Computed values

Crystal  Space group  System  Theory  Result  measured
ZnNa₂GeO₄  Pc  -  r²SCAN  hole effective mass in the heaviest direction 22.43 m₀; separation ΔE between the top valence band and the next lower band at the hole band edge 0.20 eV; smallest splitting between the lowest and next conduction bands near the conduction band minimum 3.26 eV; smallest energy separation to the next band among states near the valence band maximum 0.00 eV  -
L12 Pt₃Mg  -  -  GGA-PBE  net spin moment 0.00 Bohr magnetons per atom  -
Ca₂Sr₂Na  P6₃/mmc  -  r²SCAN  computed bandgap 0.00 eV  -
SnGa₃Sr  I4mm  -  r²SCAN  atomic volume 23.8 Å³/atom  -
PdSn  Pm-3m  wavelength: 633, thickness: 10  PBE, from the optical spectrum  free-carrier plasma frequency ω_p 7.11 eV  -
CsTaWN4  P63  temperature: 300  r²SCAN  four-phonon contribution to the total scattering rate of heat-carrying phonons at 300 K (BTE, r2SCAN) 32 %; MFP below which phonons contribute 50% of κ_lat at 300 K (r²SCAN, BTE) 2.8 nm  -
Heusler Pd2HfAl  Fm-3m  -  r2SCAN+rVV10  atomic volume 16.1 Å³/atom  -
Pt₃K₂O₄  R3̄m  -  r²SCAN  static dielectric constant κ 11.7  -
lithium dihydrogen arsenate (LiH₂AsO₄)  Fdd2  -  r2SCAN+rVV10  formation energy from the elements -1.46 eV/atom  -
D88 pentatitanium trisilicide  -  -  r²SCAN  rms group velocity of electrons at the Fermi energy 2.88 10⁵ m/s  -
Ra2BiNbO6  R-3  -  r²SCAN  ρ 8.65 g/cm^3; formation energy ΔE_cp relative to the most competing phases 0 meV per atom; cohesive energy of the solid 5.51 eV/atom  -
magnesium carbonate (MgCO₃)  R32  -  r²SCAN  static dielectric constant κ 7.1  MgCO3 (R-3c): static permittivity = 8.1 (291 K, at 0.2 MHz)